Calculated properties

| Compound | Symmetry | Theory | Result |
|---|---|---|---|
| HfCoRhSn | F-43m | DFT (r2SCAN) | 5s orbital population per Sn atom (occupied states) 1.3; EF-referenced center of mass of the occupied Sn 5s partial DOS -9.08 eV; 5p orbital population per Sn atom (occupied states) 3.0; EF-referenced center of mass of the occupied Sn 5p partial DOS -4.21 eV |
| Pd6Ba2BAs | R-3m | DFT (r2SCAN) | 4s orbital population per As atom (occupied states) 1.6; EF-referenced center of mass of the occupied As 4s partial DOS -11.42 eV; 4p orbital population per As atom (occupied states) 4.1; EF-referenced center of mass of the occupied As 4p partial DOS -3.34 eV |
| AlAgTl2F6 | Fm-3m | DFT (r2SCAN) | 3p orbital population per Al atom (occupied states) 0.5; occupied Al 3p band center relative to the valence band maximum -5.09 eV; 2p orbital population per F atom (occupied states) 5.7; occupied F 2p band center relative to the valence band maximum -3.63 eV |
| BiRhMg3 | Pmma | DFT (r2SCAN) | 4d orbital population per Rh atom (occupied states) 9.0; EF-referenced center of mass of the occupied Rh 4d partial DOS -1.89 eV; 6s orbital population per Bi atom (occupied states) 1.9; EF-referenced center of mass of the occupied Bi 6s partial DOS -11.14 eV; 6p orbital population per Bi atom (occupied states) 4.2; EF-referenced center of mass of the occupied Bi 6p partial DOS -2.89 eV |
| domeykite (Cu3As) | - | DFT (r2SCAN) | 3d orbital population per Cu atom (occupied states) 9.7; EF-referenced center of mass of the occupied Cu 3d partial DOS -3.13 eV; 4s orbital population per As atom (occupied states) 1.7; EF-referenced center of mass of the occupied As 4s partial DOS -11.87 eV; 4p orbital population per As atom (occupied states) 4.2; EF-referenced center of mass of the occupied As 4p partial DOS -4.32 eV |
| Cd2Rb2Po2S | C2/m | r²SCAN+rVV10 | 3p orbital population per S atom (occupied states) 5.4; occupied S 3p band center relative to the valence band maximum -1.41 eV |
| MgCu2GeTe4 | I-42m | r²SCAN+rVV10 | 3d orbital population per Cu atom (occupied states) 9.8; occupied Cu 3d band center relative to the valence band maximum -2.35 eV; 4s orbital population per Ge atom (occupied states) 1.5; occupied Ge 4s band center relative to the valence band maximum -9.67 eV; 4p orbital population per Ge atom (occupied states) 2.4; 5s orbital population per Te atom (occupied states) 1.8 |
| SnAgTb | P63mc | DFT (r2SCAN) | 5d orbital population per Tb atom (occupied states) 2.2; EF-referenced center of mass of the occupied Tb 5d partial DOS -2.56 eV; 4d orbital population per Ag atom (occupied states) 9.7; EF-referenced center of mass of the occupied Ag 4d partial DOS -5.57 eV; 5s orbital population per Sn atom (occupied states) 1.4; EF-referenced center of mass of the occupied Sn 5s partial DOS -7.97 eV |